DFT results

Crystal	Symmetry	Theory	Result
TlSrF5	No. 15	HSE06	calculated least direct gap 5.01 eV
molybdenum dichloride dioxide	No. 4	r²SCAN+D4	net magnetic moment 0.0 μB per atom
lithium aluminum disulfide	No. 33	r2SCAN	net magnetic moment 0.0 μB per atom
Sr3Zr2O7	I4/mmm	r2SCAN	density 5.16 g/cm³; energy above competing phases 37 meV/atom; cohesive energy 6.51 eV/atom
magnesium hydroxybromide	No. 62	r²SCAN+rVV10	hole self-trapping energy 0.47 eV; depth of the self-trapped hole's level 1.71 eV
RbDyO2	No. 166	r2SCAN	depth of the self-trapped hole's level 1.30 eV; hole self-trapping energy 0.47 eV
SrPuN2	No. 166	r2SCAN	volume 17 Å³ per atom
Ba3Pt2	No. 164	r²SCAN+rVV10	density 6.75 g/cm³; energy above competing phases 43 meV/atom; cohesive energy 4.48 eV/atom; states at Fermi level 0.35 per eV per atom